Computed values

Task: estimate the DFT-PBEsol result for PdYBa2O6 in Fm-3m, cubic.
Answer: incompressibility 143 GPa